formula & space group & case & theory & volume [A^3/atom] \\
\hline
Co-Pd-Au-Sn compound CoPdAu2Sn4 & #12 & -0.8% equibiaxial strain in (100) & DFT-r2SCAN & 20 \\
BeCd5Te6 & P3m1 & - & SevenNet-l3i5 (machine-learned potential) & 34 \\
Fe8GaC4 (iron gallium carbide) & #87 & - & MACE-MPA-0 (machine-learned potential) & 10 \\
Cu2HgSnS2Te2 & #42 & - & DFT-PBEsol & 25 \\